Calculated properties

Task: estimate the hybrid DFT (HSE06) result for CaY4Ge3O13 [P63].
Answer: calculated bandgap energy 5.35 eV

Q: What does Boltzmann equation in r2SCAN give for Ba6ThO8 [Fm-3m]?
A: The off-diagonal share of the lattice thermal conductivity at 300 K from r2SCAN Boltzmann transport is 24.00 %, the ratio of κL in the most conductive direction to that in the least conductive at 300 K (Boltzmann transport, r²SCAN) is 1.00, the lattice contribution to the thermal conductivity along the least conducting axis at 300 K, calculated by solving the BTE with the r²SCAN functional is 1.58 W/(m K), the average frequency-normalised phonon linewidth at 300 K (Boltzmann transport, r2SCAN) is 7.85 %, the isotropic average of the lattice thermal conductivity tensor at 300 K (Boltzmann transport, r2SCAN meta-GGA) is 1.58 W/(m K) and the direction-averaged κL (r2SCAN, 300 K, 20 nm grains) is 1.15 W/(m K).

Task: estimate the DFT (r2SCAN) result for BaCaCoN2 [C2/m].
Answer: magnetic moment 0.00 μB per atom

Task: estimate the Meep, on r2SCAN result for LaMg5Ir2 [Immm].
Answer: dense-line contrast of the mask 94.1 % and two-pitch best-focus delta of the mask 13.4 nm

Task: estimate the DFT (r2SCAN) result for calcium metagermanate perovskite [Pnma].
Answer: r2SCAN Boltzmann-transport lattice thermal conductivity κl along the best-conducting direction at 300 K 9.29 W/(m K)

Q: What does r2SCAN+rVV10 give for scandium(III) telluride [C2/m]?
A: The calculated minimum direct energy gap is 1.06 eV.

Q: What does DFT (r2SCAN) give for MgCd2ZnTe4 [I-4]?
A: The bulk modulus K is 42 GPa.

Q: What does DFT (r2SCAN) give for Sr4Te3 [R-3m]?
A: The cell volume per atom is 41.5 A^3/atom.

Task: estimate the r2SCAN+rVV10 result for a (331) slab of luzonite-type In3GaAs4 [P-43m] (remark: may be polar).
Answer: surface energy per unit area 0.88 J/m2

Q: What does r2SCANh give for orthorhombic calcium zirconium oxide (remark: without LO-TO splitting)?
A: The top zone-centre optical mode is 782 cm⁻¹.

Q: What does r2SCANh give for CuIn3P2Te2 [P-4m2]?
A: The magnetic moment is 0.00 μB per atom.

Q: What does hybrid DFT (HSE06) give for Tb3In5S12 [P2_1/m] (remark: without LO-TO splitting)?
A: The top zone-centre optical mode is 370 cm⁻¹.

Task: estimate the r2SCAN+rVV10 result for NiPd2Te2 [Ibam].
Answer: shear elastic modulus 28 GPa and modulus of elasticity 78 GPa

Task: estimate the DFT (r2SCAN) result for a (001) slab of thallium tetrachlorogallate [Pnma].
Answer: ionisation energy 8.02 eV

Q: What does DFT (r2SCAN) give for Ti3Co5B2 [P4/mbm]?
A: The formation energy per atom is -0.48 eV per atom.

Q: What does r2SCAN+rVV10 give for RbAg3Te2 [C2/m]?
A: The density is 6.55 g/cc, the formation energy with respect to competing phases is -19 meV/atom and the cohesive energy per atom is 3.01 eV per atom.

Q: What does r2SCAN+rVV10 give for LiLuTeS [P3m1]?
A: The density is 5.63 g/cc, the formation energy with respect to competing phases is 54 meV/atom and the cohesive energy per atom is 4.68 eV per atom.

Task: estimate the r2SCAN+rVV10 result for Zr7N8 [C2/m].
Answer: shear elastic modulus 161 GPa and modulus of elasticity 395 GPa

Q: What does r2SCAN+U give for a (310) slab of V2SiO4 [Fd-3m]?
A: The surface energy per unit area is 1.99 J/m2.

Q: What does r2SCAN+rVV10 give for a (310) slab of Ta4W [I4/m]?
A: The work function is 4.96 eV.

Q: What does HSE06 with spin-orbit coupling give for CuSbP2Se6 [R-3]?
A: The Eg,dir − Eg (HSE06+SOC) is 0.18 eV and the HSE06 band gap reduction due to spin-orbit coupling is 0.04 eV.

Q: What does DFT (r2SCAN) give for Y3GaTe2 [Immm]?
A: The magnetic moment is 0.00 μB per atom.

Task: estimate the isotropic Eliashberg theory in PBEsol, with spin-orbit coupling result for Bi2AsTe [R-3m].
Answer: isotropic Eliashberg Tc with SOC 3.9 K

Q: What does DFT (r2SCAN) give for Zr2NiGa3 [Cm]?
A: The cell volume per atom is 16.6 A^3/atom.

Q: What does hybrid DFT (HSE06) give for PrCd3P3 [P6_3/mmc] (remark: 4f levels left out)?
A: The calculated minimum direct energy gap is 1.45 eV and the calculated SOC-corrected band gap is 0.98 eV.

Q: What does Boltzmann equation in r2SCAN+rVV10 give for MgAl2S4 [Pnma]?
A: The off-diagonal share of the lattice thermal conductivity at 300 K from r2SCAN Boltzmann transport is 6.83 %, the ratio of the largest to the smallest principal lattice thermal conductivity at 300 K in r2SCAN with van der Waals interactions is 2, the κ_lat along the lowest-conductivity axis (T = 300 K, r2SCAN+rVV10) is 3.97 W/(m K), the mean phonon Γ/ω (r2SCAN+vdW, 300 K) is 1.3 % and the isotropic average of the lattice thermal conductivity tensor at 300 K (Boltzmann transport, r2SCAN meta-GGA) is 5.95 W/(m K).

Q: What does DFT (r2SCAN) give for MnFe14Ge [Cmmm]?
A: The largest local moment is 3.08 μB, the volume magnetization μ0M is 2.41 T, the absolute spin polarisation at the Fermi level is 48 % and the FM stabilisation energy against the most favourable competing order is 15 meV per magnetic atom.

Task: estimate the r2SCAN, from the optical spectrum result for Zr4FeCo [I422].
Answer: Drude plasma energy ħω_p 2.71 eV

Q: What does DFT (r2SCAN) give for Ta3SiC [Cmcm]?
A: The shear elastic modulus is 134 GPa and the modulus of elasticity is 343 GPa.

Task: estimate the DFT (r2SCAN) result for BaNdGaO4 [I4mm] (remark: 4f moments left out).
Answer: magnetic moment 0.00 μB per atom

Task: estimate the hybrid DFT (HSE06) result for FeAs4 [C2221] (temperature: 300).
Answer: BTE-predicted c-direction phonon thermal conductivity κph at 300 K in HSE06 13.19 W/(m K)

Task: estimate the DFT (LDA) result for a (110) slab of NiInSb [F-43m] (non-spin-polarized).
Answer: work function 4.63 eV